amorphous In-Ga oxide (In:Ga = 1:5), O atom (bonded to 1 In and 2 Ga; 3.77 Å from the defect) at an O vacancy (charge +2; the missing O was bonded to 3 Ga; nearest metals Ga at 1.8 Å, Ga at 1.9 Å, Ga at 3.3 Å, Ga at 3.5 Å and Ga at 3.6 Å); DFT (r2SCAN) (remark: not checked against measurements; a learned potential made the glass; includes a lasting rearrangement of the glass; without the cell's charged background, about 0.2 eV higher per unit of positive charge; with the core hole its sign may differ); initial-state oxygen 1s core-electron binding energy minus its mean value in the film without defects 0.25 eV; initial-state O 1s core-level shift (CLS) from the same atom's binding energy in the pristine structure 0.65 eV
the gas-phase oxidative addition Ir(hfac)(CO)2 + H2O → IrH(hfac)(OH)(CO)2, hfac: hexafluoroacetylacetonate; r2SCAN-D4//ωB97X-D3(BJ) (remark: the same calculation in ωB97M-V missed its lab check on activation energies); activation enthalpy at 298 K relative to the separated reactants on the singlet surface 134.7 kJ mol⁻¹
amorphous indium zinc oxide with an atomic In:Zn ratio of 1:3, O atom (bonded to 2 In and 2 Zn; 2.91 Å from the defect) at interstitial H (charge -1; as a hydroxyl; nearest metals Zn at 2.5 Å, In at 2.5 Å, Zn at 2.6 Å, In at 2.7 Å and Zn at 2.7 Å); HSE06 on r2SCAN geometries (remark: such values missed their lab check; a learned potential made the glass; it may ionize in a larger cell; metals trap two of the electrons, and in HSE06 such forms are almost never as stable as charge +1); electric quadrupole coupling constant C_Q of the O-17 nucleus -2.51 MHz
reaction Al(N(CH3)2)3* → Al(N(CH3)2)2* + N(CH3)2* on Al-terminated RuAl(100) precovered with 3.1 N(CH3)2 per nm², 1.61 nm² cell; harmonic transition-state theory on optB88-vdW//rev-vdW-DF2 (remark: the same calculation in rev-vdW-DF2 missed its lab check on clean surfaces' barriers; the layer rearranges into a higher form than its reference, and a lower one may exist; the search may have missed a lower arrangement of the layer; may be too fast, as any rise to the separated fragments isn't counted); 200 °C forward rate constant, log10(k/s⁻¹) 4.3; 300 °C forward rate constant, log10(k/s⁻¹) 5.9; 400 °C forward rate constant, log10(k/s⁻¹) 6.9
pristine rutile GeO2(110) after adsorption of 2.8 HF/nm², reaction HF(g) → HF(surface, split or whole), 1.07 nm² cell; HSE06//r2SCAN+rVV10 (remark: not checked against measurements; sensitive to the slab's thickness); mean reaction energy between zero coverage and this coverage -1.59 eV; mean energy of reaction for raising the coverage from 1.9 per nm² to this value -1.48 eV
wurtzite AlN, scandium–titanium complex (Sc(Al)–Ti(Al)), in its lowest form at each charge; DFT (r2SCAN) (remark: not checked against measurements); relaxation volume at charge +1, Fermi level at the top of the valence band 9.9 Å³; relaxation volume for q = +1, EF at the CBM 16.6 Å³; formation energy shift per percent of tensile biaxial (001) strain, q = +1, at EF = EV -171 meV/%; minimum ∂E_form/∂ε over orientations, uniaxial tension along [100] with lateral relaxation, charge state +1, Fermi level at Ev -63 meV/%; max ∂E_form/∂ε for [100] uniaxial stress, tension positive, maximum taken over orientations, charge state q = +1, εF = VBM -57 meV/%
HI adsorbed on Ru(0001) precovered with 6.9 CH3 per nm², 1.02 nm² cell; rev-vdW-DF2; internal I-H bond length of the adsorbate 1.64 Å
Q³ α-cristobalite SiO2(101) surface (4.9 SiOH nm⁻²), band of the O-H stretch of weakly hydrogen-bonded OH bonded to Si (the lower in wavenumber of 2 such; 4 modes per cell) at the reacting site before the step O-H* + HfCp2Cl2 → O-Hf(C5H5)2Cl* + HCl, 1.6 nm² cell; DFT (PBEsol); average interatomic distance in the bonds that stretch 0.985 Å
amorphous indium zinc oxide with an atomic In:Zn ratio of 1:2, O atom (bonded to 2 In and 2 Zn; 3.81 Å from the defect) at interstitial H (charge -1; as H on metal; nearest metals Zn at 1.6 Å, In at 1.9 Å, Zn at 2.1 Å, Zn at 2.6 Å and Zn at 3.2 Å); LAK on r2SCAN geometries (remark: such values missed their lab check; a learned potential made the glass; usually not the lowest form at this charge); electric quadrupole coupling constant C_Q of the O-17 nucleus -2.29 MHz
F in the symmetric tilt Σ3(111)/[1-10] GB of fcc Al, most stable interstitial site, one solute atom per 0.83 nm²; DFT (r2SCAN) (remark: this method missed its lab check); segregation energy from its most stable form, off the lattice sites beside an empty Al site, in bulk Al (negative if bound) 0.30 eV
Zn_3 cluster on H-terminated 4H-SiC(0001) (one H per top-layer Si atom), lowest heaped or upright form; r2SCAN+rVV10 (remark: the heaped form may be barely stable, or a saddle); minimum intra-cluster Zn-Zn bond length 2.70 Å; shortest bond length to surface H 2.97 Å; cluster charge by Bader (QTAIM) partitioning 0.04 e; cluster-projected net spin moment, Hirshfeld scheme 0.0 μ_B; energy to detach the cluster from the support with its shape held frozen (positive if bound) 0.22 eV
Ir in Fm-3m, (111) cleavage through a layer of substitutional Cu on Ir sites, 3.91 Cu per nm² or 1 per 4 primitive cells of the plane, neutral cell, cut between atomic planes 2.22 Å apart; PBEsol on rescaled r2SCAN geometries (remark: the same calculation in r2SCAN missed its lab check); change in relaxed cleavage energy per copper atom (energy of segregation from the crystal to the cleaved surface, negative means embrittlement) -0.24 eV; relative change in relaxed cleavage energy compared with the pristine crystal -2.8 %
alpha-Al2O3 in R-3c, C on O's site next to Si on Al's site, charge +1, spin 1, about C1 symmetry, nucleus: Al with 5 O at 1.83 to 2.03 Å and 1 C at 2.14 Å, 2.14 Å from the atom with the most spin; DD-PBE0 on HSE06 geometries; aluminum-27 nuclear quadrupole coupling eQV_zz/h 3.31 MHz; spin density integrated over the atom's Voronoi cell 0.038 electrons
transition state of the gas-phase abstraction Ru(acac)2(CO)2 + CH3 → Ru(CH3C(O)CHC(CH2)O)(acac)(CO)2 + CH4, doublet path; acac: acetylacetonate; ωB97X-D3(BJ); unsigned imaginary frequency νi 1695 cm⁻¹; net charge of the first reactant fragment from Hirshfeld population analysis -0.02 e; excess of spin-up over spin-down electrons on the first reactant's atoms 0.46
tungstenite (WS2) in P63/mmc, tantalum–vacancy complex (Ta(W)–Va(W)), 2H polytype, at the measured lattice, charge -1, atom: W with 6 S at 2.40 to 2.41 Å, 3.2 Å from the defect; HSE06 ΔSCF on r2SCAN geometries (remark: such values missed their lab check, which had only other elements); W 4f core-electron binding energy shift (ΔCEBE) relative to the pristine lattice -0.46 eV
BPSG (Si28B6P4O75 model, Si:B:P = 14:3:2), reaction Si-O + H2S → Si-SH + H-O of one molecule with one Si-O bond, at one 1.62 Å bond picked as typical, with the attacked Si bonded to 4 O, and the leaving O to 2 Si at an angle of 136° to the bond; rev-vdW-DF2 on r2SCAN+rVV10 geometries (remark: not checked against measurements; the glass is a bond-switching model); relative energy ΔE of the reactant complex (free gas + empty glass = 0) 0.71 eV
Cu(100) without adsorbates, one impact of a neutral 50 eV Ar atom, incident along the normal, on a line that passes 0.95 Å from Cu at the top and 1.75 Å from Cu at the top, slab at 0 K, at the moment of the greatest force on the projectile; r2SCAN molecular dynamics (remark: one trajectory, not a mean); force felt by the impacting particle 72.0 eV/Å; projectile–Cu nearest-neighbor distance 1.36 Å; depth z of the projectile (z = 0 at the topmost host atom, z > 0 below) -0.78 Å; E_kin of the projectile 25.67 eV
α-Ge, substitutional palladium dopant (Pd(Ge)), in its lowest form at each charge; DD-r2SCAN; algebraically smallest eigenvalue of Pij, the elastic dipole tensor, in the +1 charge state with EF at the valence-band edge (positive if the crystal expands) -3.3 eV; middle eigenvalue of the elastic dipole tensor, charge state +1, EF at the valence band maximum (positive for lattice expansion) -2.2 eV; elastic dipole tensor, max. principal value (q = +1, EF at VBM, > 0 for expansion) 5.1 eV
Si(100)-(2×1), with one H on each dimer atom, etch step (*Si)2(*SiH)Si• + HBr(g) → (*Si)2(*SiH)SiBr + H(g) (the dangling bond taking Br from HBr), 1.18 nm² cell; HSE06-D3(BJ)//r2SCAN+rVV10 with a ωB97M-V cluster correction (remark: not checked against measurements); reactant adsorption energy (negative if bound) -0.15 eV; reaction energy from separated reactants to separated products 0.14 eV; final-state energy relative to the separated reactants (products still adsorbed) 0.23 eV; energy required to desorb the volatile reaction product -0.09 eV
SiO2 on Si0.5Ge0.5(001) strained to Si, Si dangling bond (backed by two Si and one Ge, a model of the Pb1 centre) near the interface, 1.0 Å into the Si0.5Ge0.5 from interface 1, total charge 0, reaction: Si-H → H in one of that atom's back bonds; hybrid DFT (HSE06) (remark: one path at one site in one model; this method missed its lab check); Ea,fwd 1.92 eV
MoP in P-6m2, W on Mo's site, rich limits set by the pure elements or spontaneous vacancies, ignoring other compounds; optB86b-vdW on r2SCAN geometries (remark: not checked against measurements); dissolution energy of W from bulk W (Mo-rich) 0.50 eV; dissolution energy of W from bulk W (P-rich) -0.88 eV
isolated Zn atom adsorbed on the basal plane of single-layer 1T-HfS2; r2SCAN+rVV10 (remark: this method missed its lab check on barriers); adatom migration barrier for hopping in the most favourable direction 0.041 eV
amorphous Hf2Si2O5N2, reaction Si-O + H2 → Si-H + H-O of one molecule with one Si-O bond, at one 1.59 Å bond picked as typical, with the attacked Si bonded to 2 O and 2 N, and the leaving O to 1 Si and 1 Hf at an angle of 171° to the bond; r2SCAN+rVV10 (remark: a learned potential made the glass; other bonds change too; the attacked bond doesn't fully break); zero-point correction to ETS, with the free gas and the empty glass as reference 0.13 eV
O vacancy with added H near the Al2O3/4H-SiC(0001) interface, 0.8 Å into the amorphous Al2O3 from interface 1, the Si face, (0001), of 4H-SiC against Al2O3; HISS (remark: one site in one model; a lower structure may be missing; the passivant doesn't stay bonded at the defect; not checked against measurements); Eb(H) at constant q = +2 (vs. free H atom, Eb > 0 means bound) 2.33 eV; binding energy relative to an isolated H atom (positive if bound) with the Fermi level at the 4H-SiC valence band maximum 3.52 eV